First-principles data

Compound, Symmetry, Case, Functional, Remark, Result
amorphous SiO₂ with 4.1 OH/nm², -, "bis(ethylcyclopentadienyl)ruthenium adsorbed on a full inhibitor layer of 2,2,6,6-tetramethyl-3,5-heptanedione (enol) (bound by Hthd + OH* → C11H19O2* + H2O; 1.4 per nm²), 1.45 nm² cell, gas at 10 Pa", transition-state theory on rev-vdW-DF2//r2SCAN+rVV10, not checked against measurements; one patch of a glass that a learned potential made; the reference layer relaxed to a lower form; the slab has a lower form; with estimated vibrations, "log10 of the equilibrium fractional coverage by the intact molecule, ignoring reactions (250 °C) -7.9"
low-density a-InGaZnO₄ (ρ = 4.75 g/cm³), -, "O atom (bonded to 1 In and 3 Zn; 3.47 Å from the defect) at interstitial H (charge +1; as a hydroxyl; nearest metals Ga at 2.5 Å, In at 2.8 Å, In at 2.9 Å, In at 3.0 Å and In at 3.0 Å)", r2SCAN, such values missed their lab check; a learned potential made the glass; includes a lasting rearrangement of the glass, quadrupole coupling C_Q of ¹⁷O -1.10 MHz; field-gradient asymmetry η 0.28
an O vacancy near the interface of amorphous SiO2 on amorphous InGaZnO4 (model 2), -, "1.8 Å into the amorphous SiO2 from interface 2, at a site bonded to 1 In + 1 Si", TASK, one site in one model; a metastable level in HSE06; the same calculation in HSE06 missed its lab check, transition level above valence band of amorphous InGaZnO4 (+1/0) 1.25 eV
tetragonal (P42/nmc) ZrO2 with Si on 6.25% of the cation sites, -, "clamped to the polar phase's (111) plane at +2% biaxial strain, in its own lowest orientation, one quasi-random Zr30Si2O64 cell", r2SCAN, "the same calculation in r2SCAN+rVV10 missed its lab check; the tetragonal cell is distorted, and is tetragonal only on average", energy relative to the monoclinic film -51.7 meV per formula unit
a-In–Ga–Zn–O with cation ratio In:Ga:Zn = 3:1:2, -, "In atom (bonded to 5 O at 2.08 to 2.23 Å) (the higher in coupling of 2 such), defect-free, quenched sample 1", r2SCAN, "such values missed their lab check, which had only other elements; a learned potential made the glass", quadrupole coupling C_Q of ¹¹⁵In 254 MHz; field-gradient asymmetry η 0.64
Ir₃Ta, Pm3̄m, "(111) superlattice extrinsic stacking fault, with a shift of 1/3[-1-12] on each of two neighbouring planes", r2SCAN, this method missed its lab check, fault energy 71.3 mJ/m²
hexagonal gallium nitride, -, "iron–vacancy pair moving on the gallium sublattice, path: the lowest for long-range travel within one plane, charge -3", HSE06, a rival form or path lies close; the supercell may bias an open shell's anisotropy; not checked against measurements, slope of the migration barrier with tensile biaxial strain in the (001) plane 108 meV/%; slope of the migration barrier with tensile strain under uniaxial stress along [100] (minimum over orientations) -10 meV/%; slope of the migration barrier with tensile strain under uniaxial stress along [100] (maximum over orientations) 131 meV/%
alpha-MoSi2, I4/mmm, Li on Mo's site, PBEsol, not checked against measurements, change in formation energy at a hydrostatic volume change of -1.5% 15 meV; change in formation energy at a hydrostatic volume change of +1.5% -26 meV; change in formation energy at -2% biaxial strain in the (001) plane -24 meV; change in formation energy at +2% biaxial strain in the (001) plane -102 meV; change in formation energy at -1% strain under uniaxial stress along [100] -4 meV; change in formation energy at +1% strain under uniaxial stress along [100] -19 meV
H-terminated Si(100)-(2×1) (one H per dimer atom), -, "Br atom (bonded to Si of the surface; one of 2 alike) of reacted Br2 (split into 2 × Br (on Si)), coverage 0.85 per nm²", HSE06 ΔSCF on r2SCAN+rVV10 geometries, not checked against measurements; other products may be lower, core-level Br 3d5/2 binding-energy shift (relative to Br bonded to Br in gaseous Br2) -3.41 eV
"Pca2₁ Hf₀.₅Zr₀.₅O₂ with 3.12% Be on cation sites, compensated by vacancies on 1.56% of O sites", -, "(001) film at 0% biaxial strain, one quasi-random Zr16Hf15BeO63 cell, single domain, axis 1 the long one and 3 along the polarization as counted from fluorite", r2SCAN, not checked against measurements, elastic constant C44 85 GPa; elastic constant C55 76 GPa; elastic constant C66 113 GPa
interstitial H in non-crystalline In-Zn oxide of metal ratio In:Zn = 1:5, -, "mean over 6 sites with 3 Zn around the site, Fermi level at the conduction band minimum, against ½H2", HSE06, a learned potential made the glass; not checked against measurements, "formation energy (charge -1, counting only the hydride at -1) 1.03 eV"
zircon-type ZrSiO₄, -, "zirconium vacancy defect, charge +1, spin 1/2, about C1 symmetry, nucleus: O with 2 O at 1.42 to 1.43 Å, part of the defect, 2.97 Å from the atom with the most spin", r2SCAN on HSE06 geometries, the state is in doubt; in a test radical the isotropic part was over 25% off the all-electron value, isotropic ¹⁷O hyperfine coupling a 0.57 MHz; axial ¹⁷O hyperfine coupling b (A∥ = a + 2b) -0.38 MHz
polar orthorhombic (Pca21) HfO₂ with Ce on 6.25% of the cation sites, -, "(001) film at +3% biaxial strain, one quasi-random Hf30Ce2O64 cell, single domain, axis 1 the long one and 3 along the polarization as counted from fluorite", PBEsol, not checked against measurements, elastic constant C44 80 GPa; elastic constant C55 46 GPa; elastic constant C66 86 GPa
a-Si₃N₄ slab terminated by NH₂ (4.3 nm⁻²) and NH (4.3 nm⁻²), -, "reaction C5H9O2* + H* → tBuCOOH at a full inhibitor layer of pivalic acid (bound by tBuCOOH + NH2* → C5H9O2* + NH3; 3.4 per nm²), 1.16 nm² cell", transition-state theory on HSE06-D3(BJ)//r2SCAN+rVV10, r2SCAN+rVV10 missed its lab check on layers' densities and losses; a higher saddle may lie on the way; its edge-sharing tetrahedra may be unusually reactive; one patch of a glass that a learned potential made; the loss may only thin the layer; the slab has a lower form, "log10 of the net rate per site in s⁻¹, ignoring competing reactions (150 °C) -26.6; log10 of the net rate per site in s⁻¹, ignoring competing reactions (250 °C) -17.9; log10 of the net rate per site in s⁻¹, ignoring competing reactions (350 °C) -12.2; log10 of the net rate per site in s⁻¹, ignoring competing reactions (450 °C) -8.5"
"wurtzite AlN alloyed with Mg and Ti at 16.7% and 16.7% of the cation sites, respectively", -, "(0001) film at +1% biaxial strain, one quasi-random Al32Mg8Ti8N48 cell", PBEsol, the same calculation in r2SCAN+rVV10 missed its lab check, electromechanical coupling kt² 18.8 %
the aqueous cleavage of the Si-N bond of Si(NHSiH3)2(OH)-NHSiH3 (a cluster model of silicon nitride) by water, -, "3 further explicit waters, in pure water, direct path with no adduct", PBE0-D3(BJ)/SMD//B3LYP-D4, this method missed its lab check; ωB97M-V's Si-N barriers are far below those from measured etch rates, "Gibbs energy barrier at 25 °C (largest rise from the reactants or any minimum reached first) 100.4 kJ/mol; log10 of the Eyring rate per bond in s⁻¹ (25 °C, in pure water) -4.8"
clean TiN(100), -, "F atom (bonded to C; one of 4 alike) of intact adsorbed hexafluorobutadiene, coverage 0.86 per nm²", RPBE ΔSCF on r2SCAN+rVV10 geometries, "not checked against measurements; partly dissociated, with a bond stretched by over 18%; at best metastable, as a reacted form is lower", "core-level F 1s binding-energy shift (relative to F bonded to C in gaseous C4F6, 1.31 Å from its heavy neighbour, after adding the adsorbate-free surface's work function) -5.16 eV"
alpha-alumina, R3̄c, "gold at an interstitial site, net spin 1 μB at charge 0 and 0 μB at charge -1", r2SCAN, one charge is never the lowest (negative U); such energies were too low in their lab check, vertical emission energy if radiative (electron capture at charge 0) 1.18 eV; vertical photoionization energy (electron release from charge -1) 4.15 eV; vertical emission energy if radiative (hole capture at charge -1) 3.00 eV; vertical photoionization energy (hole release from charge 0) 5.97 eV
substitutional C on the Si site with added H near the SiO₂/Si(001) interface, -, 3.8 Å into the Si from interface 1, HSE06, one site in one model, net spin moment (charge state -1) 0.00 μB
Cu adatom on free-standing graphene with a divacancy, -, -, rev-vdW-DF2 on r2SCAN+rVV10 geometries, the same calculation in r2SCAN+rVV10 missed its lab check, "binding energy (at its deepest site, against the free atom, positive if bound) 4.73 eV; energy relative to an adatom on the pristine sheet (at its deepest site) -4.35 eV"
platinum monogermanide, Pnma, "glide by [001] on the (010) slip plane, between atomic planes 1.86 Å apart, axes b < a < c", RPBE on r2SCAN geometries, not checked against measurements, unstable stacking fault energy (relaxed only along the normal) 1203 mJ/m²
clean W(110), -, "reaction [CHO2]* + MoCl5 → Cl* + [CHO2]MoCl4* at a full inhibitor layer of HCOOH (bound by HCOOH → CHO2* + ½ H2; 7.4 per nm²), less one molecule per cell,, 1.48 nm² cell", r2SCAN+rVV10, not checked against measurements, transition-state energy (relative to the separated reactants) -1.15 eV; activation barrier (from the adsorbed state) 1.16 eV; reaction energy (from the separated reactants to the adsorbed products) -1.95 eV
Ga₂O₃ in the amorphous state, -, "Ga atom (neighbours O at 1.82, 1.83, 1.86 and 1.89 Å; nearest metal Ga at 2.96 Å; 2.49 Å from the defect) at interstitial H (charge 0; as H on metal; nearest metals Ga at 1.8 Å, Ga at 2.5 Å, Ga at 2.5 Å, Ga at 2.8 Å and Ga at 3.0 Å)", LAK on r2SCAN geometries, a learned potential made the glass; the isotropic part lacks core polarization; this form is never the stable one in HSE06, isotropic ⁶⁹Ga hyperfine coupling -74.4 MHz; principal ⁶⁹Ga hyperfine value (smallest in size) -71.3 MHz; principal ⁶⁹Ga hyperfine value (middle in size) -73.5 MHz; principal ⁶⁹Ga hyperfine value (largest in size) -78.4 MHz
the gas-phase dissociative ionization e⁻ + Hf(NCO)2 → Hf(NCO) + NCO⁺ + 2 e⁻, -, -, PBE0-D3(BJ)//ωB97X-D3(BJ), not checked against measurements, thermochemical threshold energy at 0 K 17.09 eV
180-degree domain wall lying in (100) in ferroelectric Pca21 Zr₀.₇₅Hf₀.₂₅O₂, -, "with the tetragonal pattern kept and the polar layers shifted by half a cell, cations ordered with one Hf in each 12-atom cell", HSE06 on r2SCAN+rVV10 geometries, not checked against measurements, "calculated band gap (of a single domain, on the supercell's k-mesh) 5.60 eV; calculated band gap (with the walls, on the supercell's k-mesh) 5.56 eV; valence band edge relative to a single domain's 0.00 eV; conduction band edge relative to a single domain's -0.04 eV"
amorphous In-Ga-Zn oxide (In:Ga:Zn = 3:2:1), -, "O atom (bonded to 3 In and 1 Zn; 3.39 Å from the defect) at an O vacancy holding one H (charge +1; as H on metal; the missing O was bonded to 2 In and 2 Ga; nearest metals Ga at 2.1 Å, In at 2.2 Å, In at 2.2 Å, Ga at 2.4 Å and In at 3.5 Å)", r2SCAN, "not checked against measurements; a learned potential made the glass; without the cell's charged background, about 0.2 eV higher per unit of positive charge; with the core hole its sign may differ", initial-state O 1s binding-energy shift (relative to its element's mean in the defect-free film) -0.13 eV; initial-state O 1s binding-energy shift (relative to the same atom without the defect) 0.03 eV
"Zr-doped InGaZnO₄ (R3m, 6.25% of Zn sites, 7.7×10²⁰ cm⁻³)", -, "crystal with Ga and Zn in separate layers, periodic array of neutral dopants, at the undoped r2SCAN lattice, no spin-orbit coupling", LAK on r2SCAN geometries, the same calculation in HSE06 missed its lab check, optical effective mass along c (undoped host with as many electrons in rigid bands) 0.604 m_e; optical effective mass perpendicular to c (undoped host with as many electrons in rigid bands) 0.456 m_e
solid Ga(C7H13N2)(Me)2 (C7H13N2 has SMILES CN=C(C)C=C(C)[N-]C), -, "molecular crystal, space group Pmmn, 2 formula units per primitive cell, hypothetical packing copied from the Al analogue", rev-vdW-DF2, -, mean Ga-N bond length 1.981 Å; mean Ga-C bond length 1.987 Å; shortest intermolecular H-H contact 2.21 Å; shortest intermolecular N-H contact 2.81 Å; shortest intermolecular C-H contact 2.97 Å
tetragonal P42/nmc Hf₀.₅Zr₀.₅O₂ (100) film sandwiched between Mo(110) electrodes under short-circuit conditions, -, "8 cation planes thick, ordered alloy, clamped to the polar phase's lattice, pseudocubic indices, fourfold axis in the plane along the polar phase's long axis, bcc Mo strained to fit the film, abrupt single-domain model", PBEsol on r2SCAN+rVV10 geometries, the same calculation in HSE06 missed its lab check, electron barrier (mean of both interfaces) 0.94 eV; hole barrier (mean of both interfaces) 3.27 eV
perovskite SrTiO3 with 3 Ba for Sr in 4 formula units, -, "lowest arrangement found, (110) film at +2% biaxial strain, space group Pm, pseudocubic axes a ≤ b", LDA, not checked against measurements; for one orientation of the dopants; omits the quantum motion that keeps real SrTiO3 non-polar; includes local shifts around the defects, mean polar displacement of Ti along a 0.082 Å; mean polar displacement of Ti along b 0.082 Å; mean polar displacement of Ti along c 0.129 Å
the transition state of the gas-phase reaction HfCpCl3 + Si(CH3)(OSiH3)3 → Hf(CH3)Cl3 + Si(OSiH3)3(cyclo[CHCHCHCHCH]), -, singlet path; second reactant: a molecular model of a methyl; surface modeled: a low-k organosilicate, ωB97X-D3(BJ), "another of the model's groups binds in the highest saddle, which may lie too low", magnitude of the imaginary frequency 146 cm-1; Hf-O distance (additional bond between the two reactants) 2.20 Å; Hf-O Mayer bond order (additional bond between the two reactants) 0.42; C-Si distance (additional bond between the two reactants) 2.54 Å; C-Si Mayer bond order (additional bond between the two reactants) 0.26; total Hirshfeld charge on the first reactant's atoms -0.06 e
two-atom system of uncharged Mg and Sb in free space, -, "lowest electronic state found, positive if the Sb end is positive", scalar-relativistic r2SCAN, -, dipole moment (0.6 Å apart) 1.88 D; dipole moment (0.7 Å apart) 0.57 D; dipole moment (0.8 Å apart) -0.64 D; dipole moment (0.9 Å apart) -0.66 D; dipole moment (1 Å apart) -1.07 D; dipole moment (1.1 Å apart) -1.46 D